DFT results

crystal & system & theory & remark & polycrystalline bulk modulus in the Hill approximation [GPa] & G$_{H}$ [GPa] \\
\hline
Nb,N-codoped polar orthorhombic Hf$_{0.5}$Zr$_{0.5}$O$_{2}$ (Pca2₁) with Nb on 6.25% of cation sites and N on 3.12% of anion sites & fully relaxed, single Hf$_{15}$Zr$_{15}$Nb$_{2}$O$_{62}$N$_{2}$ SQS & r²SCAN+rVV10 & not checked against measurements & 216 & 114 \\
polar orthorhombic (Pca21) HfO2 with La on 3.12% of the cation sites and Nb on 3.12% of the cation sites & stress-free, one quasi-random Hf30LaNbO64 cell & PBEsol & not checked against measurements & 212 & 108 \\
polar Pca2₁ phase of ZrO$_{2}$ with 9.38 cat.% Mg and compensating vacancies on 4.69% of O sites & fully relaxed, single Zr$_{29}$Mg$_{3}$O$_{61}$ SQS & PBEsol & not checked against measurements; a more distorted form of the stress-free polar phase is lower & 179 & 80 \\
polar Pca2₁ phase of Hf$_{0.5}$Zr$_{0.5}$O$_{2}$ with 12.5 cat.% Ti & fully relaxed, single Hf$_{14}$Zr$_{14}$Ti$_{4}$O$_{64}$ SQS & r²SCAN+rVV10 & not checked against measurements; uncertain, as one strain is very soft & 175 & 106 \\
polar Pca2₁ phase of Hf$_{0.5}$Zr$_{0.5}$O$_{2}$ with 9.38 cat.% Mg and compensating vacancies on 4.69% of O sites & fully relaxed, single Zr$_{15}$Hf$_{14}$Mg$_{3}$O$_{61}$ SQS & r²SCAN+rVV10 & not checked against measurements & 195 & 86 \\
polar Pca2₁ phase of Hf$_{0.5}$Zr$_{0.5}$O$_{2}$ with 6.25 cat.% Zn and compensating vacancies on 3.12% of O sites & fully relaxed, single Hf$_{15}$Zr$_{15}$Zn$_{2}$O$_{62}$ SQS & HSE06 & not checked against measurements & 201 & 97 \\
polar Pca2₁ phase of Hf$_{0.75}$Zr$_{0.25}$O$_{2}$ with 12.5 cat.% Al and compensating vacancies on 3.12% of O sites & fully relaxed, single Hf$_{21}$Zr$_{7}$Al$_{4}$O$_{62}$ SQS & r²SCAN+rVV10 & not checked against measurements; uncertain, as one strain is very soft & 174 & 85 \\
P21/c ZrO$_{2}$ with 12.5% of the cations replaced by Tm, charge-balanced by O vacancies at 3.12% site concentration & fully relaxed, single Zr$_{28}$Tm$_{4}$O$_{62}$ SQS & r²SCAN+rVV10 & not checked against measurements & 197 & 85 \\
tetragonal (P42/nmc) ZrO2 with La on 6.25% of the cation sites, Ga on 6.25% of the cation sites and compensating vacancies on 3.12% of the O sites & stress-free, one quasi-random Zr28La2Ga2O62 cell & r²SCAN+rVV10 & not checked against measurements; the tetragonal cell is distorted, and is tetragonal only on average & 203 & 70 \\
Zr-doped o-HfO$_{2}$ (Pca2₁) at 50% of the cation sites, with the dopants layered in successive adjacent cation planes perpendicular to b & no external stress, supercell composition Hf$_{16}$Zr$_{16}$O$_{64}$ & PBEsol & not checked against measurements & 215 & 109 \\
chromium-doped tetragonal ZrO$_{2}$ (space group P42/nmc) with Cr on 12.5% of its cation sites and compensating vacancies on 3.12% of its O sites & fully relaxed, single Zr$_{28}$Cr$_{4}$O$_{62}$ SQS & r²SCAN+rVV10 & not checked against measurements; the tetragonal cell is distorted, and is tetragonal only on average & 203 & 86 \\
P21/c HfO$_{2}$ with 6.25% of the cations replaced by Bi, charge-balanced by O vacancies at 1.56% site concentration & fully relaxed, single Hf$_{30}$Bi$_{2}$O$_{63}$ SQS & r²SCAN+rVV10 & not checked against measurements & 169 & 97 \\